Computed values

Calculations on H-passivated Si(110) slab, one H per top Si atom, with 4.8 HCl per square nanometre adsorbed on it (1.25 nm² cell) with r²SCAN+rVV10 (remark: a rebuilt layer, which a real surface needn't reach; from a provisional projection) yield a mean ICOHP per H–Si bond, added H with 1 Si neighbours of -6.08 eV and an average H–Si ICOBI of added H atoms coordinated to 1 Si of 0.92.